Computed values

Calculations on Zr3N [Cmme] with r²SCAN yield a formation energy from the elements of -1.0 eV atom⁻¹. With r²SCAN, we obtain for AlCa6Mg [I4/mmm] a formation energy from the elements of -0.1 eV atom⁻¹. Calculations on Ca3GeS4 [Pmm2] with r²SCAN yield a formation energy from the elements of -1.9 eV atom⁻¹. With r²SCAN, we obtain for CuAu3 [I4/mmm] a formation energy from the elements of 0.0 eV atom⁻¹. Experimentally, CuAu3 (phase not stated) has a formation enthalpy of -16.1 kJ/mol, or -0.0417 eV/atom (298 K). With r²SCAN, we obtain for BiSe2Ti [P2/c] a formation energy from the elements of -0.9 eV atom⁻¹. With r2SCAN+rVV10, we obtain for Sr10Bi3Sb3 [P-62m] a formation energy from the elements of -1.2 eV atom⁻¹. Calculations on Li5O5Th [C2/m] with r²SCAN yield a formation energy from the elements of -2.3 eV atom⁻¹. Calculations on Li4CaCu3F12 [Im-3] with r²SCAN yield a formation energy from the elements of -2.7 eV atom⁻¹. Calculations on V2Rh9Pd [P4/mmm] with r²SCAN yield a formation energy from the elements of -0.3 eV atom⁻¹. Calculations on In2Te3 [Cm] with r2SCAN+rVV10 yield a formation energy from the elements of -0.4 eV atom⁻¹. Measurements on In2Te3 (F-43m) find a formation enthalpy of -47.4 kcal/mol (298 K, combustion calorimetry). Calculations on Ti2Co2Au [P4/mbm] with r²SCAN yield a formation energy from the elements of -0.3 eV atom⁻¹. With r2SCAN+rVV10, we obtain for BaBiP [Cmcm] a formation energy from the elements of -0.9 eV atom⁻¹. With r²SCAN, we obtain for Pd2PtAl2 [Cmc21] a formation energy from the elements of -0.9 eV atom⁻¹. Calculations on TiCoIrSn [F-43m] with r²SCAN yield a formation energy from the elements of -0.5 eV atom⁻¹. With r²SCAN, we obtain for Ca5GePt2 [I4/mcm] a formation energy from the elements of -0.8 eV atom⁻¹. Calculations on C18H16Cl2N2O2 [P-1] with r2SCAN+rVV10 yield a formation energy from the elements of -0.2 eV atom⁻¹.